Crystal  Symmetry  System  Theory  Remark  Result
stibiocolumbite (NbSbO<sub>4</sub>)  -  tellurium at the antimony position  HSE06  -  charge-state transition level (1-/1+) referenced to the VBM 2.71 eV; charge-state transition level (1-/1+) under the CBM 1.02 eV
monoclinic Sr<sub>6</sub>Sc<sub>2</sub>Al<sub>4</sub>O<sub>15</sub>  C2  lithium at the strontium position, Wyckoff position 4c at (0.17, 0.53, 0.5)  DD-RSH-CAM  -  charge-state transition level (0/1+) referenced to the VBM 1.93 eV; charge-state transition level (0/1+) under the CBM 5.53 eV; charge-state transition level (1-/0) referenced to the VBM 2.20 eV; charge-state transition level (1-/0) under the CBM 5.25 eV
LiNbO3-type ZnGeO<sub>3</sub>  R3c  chromium at the zinc position  HSE06  further charges may be stable  charge-state transition level (1+/2+) referenced to the VBM 0.57 eV; charge-state transition level (1+/2+) under the CBM 3.11 eV
alpha-quartz SiO2  P3221  C on Si's site next to interstitial Cu  HSE06  C_Si–Cu_i(-2) can rearrange into a lower defect; the host may rearrange around C_Si–Cu_i(-2); some electrons of C_Si–Cu_i(-2) may be the host's own; C_Si–Cu_i(-3) can rearrange into a lower defect; the host may rearrange around C_Si–Cu_i(-3); some electrons of C_Si–Cu_i(-3) may be the host's own; C_Si–Cu_i(-3) may not be converged; C_Si–Cu_i can rearrange into a lower defect  charge-state transition level (3-/2-) referenced to the VBM 7.71 eV; charge-state transition level (3-/2-) under the CBM 0.08 eV
monoclinic SrYF<sub>5</sub>  C2/c  magnesium at the yttrium position  DD-RSH-CAM  further charges may be stable  charge-state transition level (1-/0) referenced to the VBM 4.17 eV; charge-state transition level (1-/0) under the CBM 9.01 eV
monoclinic Sb<sub>2</sub>Se<sub>3</sub>  C2/m  magnesium at the antimony position, 4i position, fractional coordinates 0.3, 0, 0.86  HSE06  -  charge-state transition level (1-/0) referenced to the VBM 0.00 eV; charge-state transition level (1-/0) under the CBM 0.83 eV
hexagonal SrAgP  P6<sub>3</sub>/mmc  silver vacancy  r2SCAN with HSE06 band edges  -  charge-state transition level (1-/0) referenced to the VBM 0.01 eV; charge-state transition level (1-/0) under the CBM 0.88 eV
monoclinic Li<sub>6</sub>Ho(BO<sub>3</sub>)<sub>3</sub>  P2<sub>1</sub>/c  oxygen vacancy, Wyck. 4e, frac. coords [0.41, 0.55, 0.32]  HSE06  4f levels left out  charge-state transition level (1+/2+) referenced to the VBM 3.15 eV; charge-state transition level (1+/2+) under the CBM 3.44 eV; charge-state transition level (0/1+) referenced to the VBM 3.35 eV; charge-state transition level (0/1+) under the CBM 3.24 eV; charge-state transition level (1-/0) referenced to the VBM 6.19 eV; charge-state transition level (1-/0) under the CBM 0.40 eV
monoclinic Ga<sub>2</sub>Si<sub>2</sub>O<sub>7</sub>  P2<sub>1</sub>/c  fluorine at the oxygen position, Wyck. 4e, frac. coords [0.3, 0.51, 0.15]  HSE06  -  charge-state transition level (1-/1+) referenced to the VBM 4.94 eV; charge-state transition level (1-/1+) under the CBM 0.89 eV
orthorhombic SrNb<sub>2</sub>O<sub>4</sub>  Pbcm  oxygen vacancy, Wyck. 4d, x/a = 0.49, y/b = 0.65, z/c = 0.25  DD-RSH-CAM  -  charge-state transition level (1-/0) referenced to the VBM 1.60 eV; charge-state transition level (1-/0) under the CBM 0.45 eV
hexagonal MoTe<sub>2</sub>  P-6m2  fluorine at the tellurium position, Wyckoff position 2h (1/3, 2/3, 0.08)  DD-RSH-CAM  -  charge-state transition level (0/1+) referenced to the VBM 0.46 eV; charge-state transition level (0/1+) under the CBM 0.78 eV
monoclinic Cu<sub>2</sub>MgSiTeSe<sub>3</sub>  Cm  tellurium vacancy  DD-RSH-CAM  further charges may be stable  charge-state transition level (1+/2+) referenced to the VBM 0.52 eV; charge-state transition level (1+/2+) under the CBM 1.76 eV; charge-state transition level (0/1+) referenced to the VBM 0.67 eV; charge-state transition level (0/1+) under the CBM 1.60 eV
rock-salt BaSe  -  selenium vacancy  DD-RSH-CAM  further charges may be stable  charge-state transition level (1+/2+) referenced to the VBM 2.01 eV; charge-state transition level (1+/2+) under the CBM 1.43 eV; charge-state transition level (0/1+) referenced to the VBM 3.15 eV; charge-state transition level (0/1+) under the CBM 0.29 eV
B-type Sc<sub>2</sub>O<sub>3</sub>  C2/m  carbon at the oxygen position, site 2a: 0 0 0  HSE06  further charges may be stable  charge-state transition level (2+/4+) referenced to the VBM 2.10 eV; charge-state transition level (2+/4+) under the CBM 3.13 eV; charge-state transition level (1+/2+) referenced to the VBM 2.58 eV; charge-state transition level (1+/2+) under the CBM 2.64 eV; charge-state transition level (1-/1+) referenced to the VBM 2.75 eV; charge-state transition level (1-/1+) under the CBM 2.48 eV
BaTe4O9  C2/c  La on Ba's site  r2SCAN with HSE06 band edges  -  charge-state transition level (1-/1+) referenced to the VBM 3.13 eV; charge-state transition level (1-/1+) under the CBM 1.17 eV
olivine-type Mg<sub>2</sub>GeS<sub>4</sub>  -  nitrogen at the sulfur position, Wyckoff position 4c at (0.41, 0.25, 0.28)  HSE06  -  charge-state transition level (1-/0) referenced to the VBM 0.63 eV; charge-state transition level (1-/0) under the CBM 2.87 eV